Calculations on the reaction of Si(OH)3-OPO(OH)2 (phosphosilicate glass model cluster) with HF in water to break the Si–O bond (1 M etchant, 3 more waters treated explicitly, associative channel) with LC-ωPBE-D3(BJ)/SMD//B3LYP-D4 (remark: this method missed its lab check) yield a ΔG of the reactant complex vs. separated reactants (25 °C) of -11.8 kJ mol⁻¹, a Gibbs energy of activation for TS1 measured from the separated reactants (Si-F formation and H transfer, 25 °C) of 27.0 kJ mol⁻¹, a G(adduct intermediate) − G(separated reactants) at 25 °C of -16.5 kJ mol⁻¹, a Gibbs free energy of TS2 (Si–O bond cleavage) relative to the separated reactants at 25 °C of -1.7 kJ mol⁻¹ and a Gibbs free energy of the product complex relative to the separated reactants at 25 °C of -22.8 kJ mol⁻¹.
Calculations on CO2* → CO* + O* over Mo(110) with a CO precoverage of 10.7 per nm² (slab cell with a surface area of 1.12 nm²) with r²SCAN+rVV10//rev-vdW-DF2 (remark: the same calculation in rev-vdW-DF2 missed its lab check on clean surfaces' barriers; the saddle is mainly another motion than the bond's breaking; the top lies below the separated reactants or products) yield an activation energy from the adsorbed reactant of -0.01 eV and a reverse Ea relative to isolated adsorbed products of 1.36 eV.
With PBE0-D3(BJ)//ωB97X-D3(BJ), we obtain for the gas-phase dissociative ionization e⁻ + ZnH(SiMe3) → ZnH + SiMe3⁺ + 2 e⁻ (remark: not checked against measurements) a thermochemical threshold at 0 K of 8.99 eV.
Calculations on SiGe (F-43m) with Bi on 0.926% of the Si sites (2.2×10²⁰ cm⁻³) (ordered alloy, periodic array of neutral dopants, at the undoped r2SCAN lattice, no spin-orbit coupling) with TASK on r²SCAN geometries (remark: the same calculation in HSE06 missed its lab check; the Fermi level is uncertain) yield an εF − εv of 1.207 eV.
With ωB97M-V//ωB97X-D3(BJ), we obtain for gaseous AlI3 (name: aluminium triiodide) an I-centred 5p character of the orbital holding the additional electron in the structurally relaxed anion of 35 %, an Al-centred 3s character of the orbital holding the additional electron in the structurally relaxed anion of 33 %, an Al-centred 3p character of the orbital holding the additional electron in the structurally relaxed anion of 25 %, a weight of the relaxed anion's excess-electron orbital outside the span of the occupied free-atom shells of 7 % and an RMS radius of the excess-electron orbital in the relaxed anion of 2.4 Å.
Calculations on the reaction Hf(NMe2)4 → Hf(NMe2)3* + NMe2* (Hf(NMe2)4 = tetrakis(dimethylamido)hafnium) at a full inhibitor layer of ethanol (bound by EtOH + OH* → C2H5O* + H2O; 5.6 per nm²) on Cu2O(100) with bridging OH at an areal density of 5.6/nm², standing in for copper's native oxide (in-plane cell area 1.43 nm²) with optB88-vdW//r²SCAN+rVV10 (remark: not checked against measurements; a surface atom is drawn up, over an unknown barrier; from a constrained structure, not a true saddle) yield a transition-state energy relative to the separated reactants of 3.51 eV and an activation barrier relative to the adsorbed state of 4.31 eV.
Calculations on a Pca2_1 Hf0.5Zr0.5O2(001) ferroelectric capacitor with Rh(001) electrodes under short-circuit boundary conditions (single-domain ordered-alloy film of 8 cation layers, abrupt interfaces, fcc-Rh coherently strained to the film, cubic fluorite as the polarization reference) with PBEsol with a finer k-mesh on r²SCAN+rVV10 geometries (remark: the same calculation in r2SCAN+rVV10 missed its lab check; the electrode is strained by up to 6.2%; an electrode reconstructed; includes any change in the interface's bonding) yield an electron barrier with polarization pointing away from the electrode minus that with it pointing toward the electrode of -0.37 eV.
With HSE06 ΔSCF, we obtain for an O atom (bonded to 2 Si at 1.57 to 1.58 Å with an angle of 156°; 3.8 Å from the defect's centre; 2.8 Å into the amorphous SiO2 from the interface at the Si face (0001) of 4H-SiC) at a Si dangling bond (backed by three C) with added F (charge 0; 0.1 Å into the amorphous SiO2 from the interface at the Si face (0001) of 4H-SiC) in a stack of 4H-SiC with SiO2 films on its polar faces (model 3) (remark: atoms' shifts narrowly missed their lab check; one small model of the interface) an O 1s core-electron binding energy shift (ΔCEBE), zeroed at the interior average of the amorphous SiO2 film without the defect of -0.54 eV.
With r²SCAN+rVV10//rev-vdW-DF2, we obtain for CH2OH/β-Mo2N(001) (mixed Mo/N termination) (remark: the same calculation in rev-vdW-DF2 missed its lab check; the program warned about an electronic state) a reaction energy to form it from the gases CH4, H2O and H2 of 0.46 eV.
With r²SCAN on r²SCAN+rVV10 cells, we obtain for hydrogenated amorphous silicon nitride (SiN:H) with 20% H (remark: the glass is a bond-switching model) a calculated gap including Urbach-type tail states of 4.30 eV.
Calculations on the band of the rock of CH3 bonded to N (mixed with the antisymmetric deformation of CH3 bonded to N; the highest in wavenumber of 4 such; one mode per cell) at the reacting site after the step N-H* + SiMe3(NMe2) → N-SiMe2(NMe2)* + CH4 on (0001) face of beta-Si3N4 carrying 6.0 NH2 sites and 6.0 NH sites per nm² (1.5 nm² per periodic cell) with rev-vdW-DF2 (remark: not checked against measurements; the product may have lower forms) yield an out-of-plane IR intensity per cell of 9.5 km/mol.
With PBE0-D3(BJ)//ωB97X-D3(BJ), we obtain for gaseous ZrCl3(NMe2) (name: trichloro(dimethylamido)zirconium) (remark: not checked against measurements; a structure keeps a stray imaginary mode) an adiabatic ionization energy of 8.41 eV.
With B3LYP-D4/C-PCM, we obtain for the first intermediate in the aqueous cleavage of the Si-Si bond of Si(SiH3)F2-SiH3 (a cluster model of silicon) by HF with acetic acid (3 further explicit waters, etchant at 1 mol/L, its parts already together, associative path; at this point: adduct) a Si(central)–Si(leaving) bond length of 2.350 Å.
With PBE0-D3(BJ)//ωB97X-D3(BJ), we obtain for the gas-phase dissociative ionization e⁻ + Al(SiH3)Cl → Al(SiH3) + Cl⁺ + 2 e⁻ (remark: not checked against measurements) a thermochemical threshold at 0 K of 16.88 eV.
With r²SCAN+rVV10, we obtain for Al_3 supported on non-terminated Ge(100) with a p(2×2) buckled-dimer structure (unreacted with the surface) (remark: this method missed its lab check; may include a change of the surface itself) an energy of the heaped or upright form less the flat-lying form of 1.85 eV.
Calculations on the electron-attachment-induced fragmentation of vapor-phase WH2F into WH2⁻ and neutral F with B2GP-PLYP-D3(BJ)//ωB97X-D3(BJ) (remark: not checked against measurements) yield a thermochemical threshold at 0 K of 5.22 eV.